Simulation summary

Sb3O7 (space group Imma)
functional: DFT (r2SCAN)
bare Drude plasma energy: 1.89 eV
unscreened plasma energy (minimum over polarisation directions): 0.12 eV
position of the lowest plasmon resonance: 1.64 eV
transparency window width above the plasmon energy: 0.98 eV
total solar absorptance of an opaque surface: 77 %
visible transmittance T_vis at a film thickness of 10 nm: 94 %